DFT results

- Pca2_1 Hf0.5Zr0.5O2 (101) slab in vacuum (8 cation layers), polar axis c, Hf and Zr in alternate planes, with 3 H2O taken up on each face and 1 × (H⁺ taken off on the positive face and H⁺ added on the negative face) per 37 Å² cell: r²SCAN+rVV10 (remark: not checked against measurements; some molecules are loosely bound and turn easily; sensitive to the arrangement of H; the k-mesh can miss a band edge) electron affinity (from the bulk band edge, polarization's positive face) 1.02 eV, electron affinity (from the bulk band edge, polarization's negative face) 1.43 eV
- free-standing (011)-oriented film of polar orthorhombic HfO2 (Pmn21, 5 cation layers thick), indexed on a 3.4 × 5.1 × 3.8 Å cell, at +1.5% biaxial strain, bare: r²SCAN+rVV10 (remark: not checked against measurements; the k-mesh can miss a band edge) electron affinity (from the bulk band edge, polarization's positive face) 3.12 eV, electron affinity (from the bulk band edge, polarization's negative face) 3.12 eV
- a free-standing (100) film of 6 cation layers cut from monoclinic (P21/c) ZrO2, with 2 HF taken up on each face per 28 Å² cell: one-shot HSE06 on r²SCAN+rVV10 orbitals and geometries (remark: not checked against measurements; sensitive to the arrangement of H; the k-mesh can miss a band edge) electron affinity (from the bulk band edge, mean of both faces) 3.35 eV